r²SCAN on r²SCAN+rVV10 geometries gives a surface Ti atom (bonded to H and 7 Si, and to Si of the adsorbate; level with the adsorbate-free surface's top heavy atom) beside intact adsorbed SiH2(NHtBu)2 on pristine C54 TiSi2(001) (coverage 0.64 per nm²) (remark: the thin slab distorts; the surface is metastable, as it has a lower form; at best metastable, as a reacted form is lower) a net Bader charge of the titanium atom in the ground state of 1.26 e and a Q_Bader of Ti (final state, incl. core-hole charge) of 0.86 e.

r2SCAN gives B on Si's site next to Ti on Hf's site in HfSiO4 [I41/amd] (charge -1, atom: Ti with 8 O at 2.00 to 2.65 Å, part of the defect) a net Bader charge on Ti in the ground state of 2.38 e.

r²SCAN on r²SCAN+rVV10 geometries gives a Ti atom (in I3Ti; bonded to 3 I, and to 2 O of the surface) of reacted TiI4 (split into I3Ti (on O and Zr) and I (on Zr)) on pristine monoclinic ZrO2(-111) (coverage 0.75 per nm²) (remark: other products may be lower) a net Bader charge of the titanium atom in the ground state of 1.96 e.

r2SCAN predicts that Ti on Si's site next to interstitial N in 4H-SiC [P63mc] (4H polytype, charge -1, on the Si site with 4 C at 1.88 to 1.89 Å and the C site with 4 Si at 1.88 to 1.90 Å, atom: Ti with 1 N at 1.83 Å and 4 C at 2.03 to 2.10 Å, part of the defect) has a net Bader charge on Ti in the ground state of 1.76 e.

r2SCAN predicts that titanium interstitial in amorphous Ni50Ta50 (relaxed from the largest voids, mean over sites) (remark: a learned potential made the glass) has a Bader partial charge of titanium at rest, not at the saddle point of 1.14 e, a volume assigned to titanium at rest by Bader partitioning of the charge density of 10.3 Å^3, a magnetic moment on Ti at its relaxed site of 0 μB and a dNN of Ti at its relaxed site of 2.41 angstrom.

r2SCAN gives a Ti atom (bonded to 1 C at 2.12 Å, 1 Cl at 2.43 Å, 4 Al at 2.64 to 3.09 Å and 1 Hf at 3.24 Å; bonded to the added Cl; in the electrode's outer plane) at Cl on O's site (2.2 Å into the monoclinic HfO2(001) from the electrode's outer plane) in a stack of metal-insulator-metal stack (monoclinic HfO2(001), Ti3AlC(001) electrodes) (remark: one small model of the interface; the stack's own moments are left out) a ground-state net Bader charge on the titanium atom of 1.03 e.

r2SCAN gives an extra Ti atom in organosilicate glass (SiCOH) with CH2 as a quarter of its bridges (charge 0, mean over cells) (remark: the glass is a bond-switching model) a Bader charge of titanium (Ti) at the beginning of the diffusion hop of 1.42 e, a total spin magnetic moment at the initial NEB endpoint of 2 μB, a shortest interatomic distance to Ti in the initial state of migration of 1.82 angstrom and a strain energy of the glass in the initial state of migration of 5.82 eV.

r²SCAN on r²SCAN+rVV10 geometries predicts that a surface Ti atom (bonded to 5 N, and to Cl of the adsorbate; level with the adsorbate-free surface's top heavy atom; one of 3 alike) beside intact adsorbed MoOCl4 on TiN(100) (clean surface) (coverage 0.86 per nm²) (remark: partly dissociated, with a bond stretched by over 18%; may be in another magnetic state) has a net Bader charge of the titanium atom in the ground state of 1.87 e, a Ti atomic spin moment (ground state) of 0.00 μB and a spread of initial-state Ti 2p3/2 binding-energy shifts over like sites (maximum minus minimum) of 0.13 eV.

r2SCAN predicts that Ti(i) diffusion in Ta4N5 [I4/m] has a QTAIM charge of Ti in the ground-state configuration of 1.68 e, a magnetic moment of Ti in the lowest-energy state of 0 μB, a relaxation volume in the lowest-energy state of 4.8 Å^3 and a shortest Ti-N distance in the lowest-energy state of 2.15 angstrom.

r²SCAN on r²SCAN+rVV10 geometries gives a surface Ti atom (bonded to 5 O, and to N of the adsorbate; 1.2 Å below the adsorbate-free surface's top heavy atom; one of 2 alike) beside the adsorbed product of the step N2H4 → NHNH2* + H* (N2H4 dissociates at a bond to H) on pristine rutile TiO2(110) (coverage 0.87 per nm²) (remark: the product may have lower forms) a net Bader charge of the titanium atom in the ground state of 2.29 e, a Q_Bader of Ti (final state, incl. core-hole charge) of 2.06 e and a spread of initial-state Ti 2p3/2 binding-energy shifts over like sites (maximum minus minimum) of 0.13 eV.

r²SCAN on r²SCAN+rVV10 geometries predicts that a surface Ti atom (bonded to 10 Ti, and to 2 C, 2 O and Mo of the adsorbate; 0.1 Å below the adsorbate-free surface's top heavy atom) beside reacted Mo(CO)6 (split into C4MoO4 (on Ti), C (on Ti), O (on Ti) and CO (on Ti)) on adsorbate-free Ti(0001) (coverage 0.84 per nm²) (remark: other products may be lower) has a net Bader charge of the titanium atom in the ground state of 0.91 e and a Q_Bader of Ti (final state, incl. core-hole charge) of 0.40 e.

r2SCAN gives a Ti atom (bonded to 5 N at 2.00 to 2.16 Å and 1 F at 2.17 Å; bonded to the added F; in the electrode's outer plane) at F on O's site (2.0 Å into the amorphous HfO2 from the electrode's outer plane) in a stack of TiN(001)/a-HfO2/TiN(001) MIM structure (remark: one small model of the interface; the stack has a lower, rebuilt form) a ground-state net Bader charge on the titanium atom of 1.85 e.

r2SCAN predicts that Ti migration by the vacancy mechanism in VN [P-6m2] (on V's site, paired with a vacancy of V) has a QTAIM (Bader) net atomic charge of Ti at the saddle point of 1.77 e, a magnetic moment of Ti at the transition state of 0.01 μB, a relaxation volume at the saddle point of 2.8 Å^3, a shortest Ti-N interatomic distance at the saddle point of 2.05 angstrom and a shortest Ti-V interatomic distance at the saddle point of 2.64 angstrom.

r2SCAN gives titanium diffusion by exchange with a vacancy in W [Pm-3n] (on W's site, paired with a vacancy of W) a QTAIM (Bader) net atomic charge of Ti at the saddle point of 1.20 e, a magnetic moment of Ti at the transition state of 0 μB, a relaxation volume at the saddle point of -6.3 Å^3 and a shortest Ti-W interatomic distance at the saddle point of 2.51 angstrom.